Simulation summary

| compound | symmetry | method | remark | result |
|---|---|---|---|---|
| CoSbS4 | C2/m, No. 12 | RPA@r²SCAN | - | ΔHf -0.40 eV/atom |
| ruthenium silicide Ru3Si2 | P-3m1, No. 164 | LDA | - | D(E) averaged from about 0.2 eV below to about 0.2 eV above EF 1.011 states/eV per atom |
| lanthanum yttrium oxide La2YO3 | P-3m1, No. 164 | HSE06 | doubtful: it includes the strain energy of another functional's geometry | ΔHf -2.90 eV/atom |
| antifluorite K2O | Fm-3m | HSE06 | - | calculated band gap 3.13 eV |